Calculated properties

At the r2SCAN meta-GGA level, a neutral O vacancy in AlVO4 (P-1) shows a change of the net moment by a vacancy of 2 μB.
At the r2SCAN meta-GGA level, Ca2MgS3 (P2/m) shows a volume of 23 Å³ per atom.
At the r²SCAN+D4 level, sudovikovite (PtSe2) shows a net magnetic moment of 0.0 μB per atom.
According to r²SCAN+rVV10, EuTl2As2 (R-3m, No. 166) has a formation energy of -0.5 eV per atom.